Q: What does r²SCAN+rVV10 give for a freestanding HfO2 membrane with (-101) faces and 8 cation layers, derived from the monoclinic P21/c polymorph (each surface carrying 5 added H2O per 35 Å²) (remark: not checked against measurements)?
A: The cation Bader charge averaged over cation layer 1 on both sides (layer 1 = outermost) is 2.65 e, the cation Bader charge averaged over cation layer 2 on both sides (layer 1 = outermost) is 2.65 e, the cation Bader charge averaged over cation layer 3 on both sides (layer 1 = outermost) is 2.65 e and the cation Bader charge averaged over cation layer 4 on both sides (layer 1 = outermost) is 2.65 e.

Q: What does HSE06 give for the point defect Se_{O} in hafnon (hafnium(IV) silicate) (remark: a charge may not be stable; the host's gap may be too narrow)?
A: The (2+/1+) CTL above the VBM is 1.98 eV, the (2+/1+) CTL below the CBM is 5.26 eV, the (1+/0) CTL above the VBM is 2.15 eV and the (1+/0) CTL below the CBM is 5.09 eV.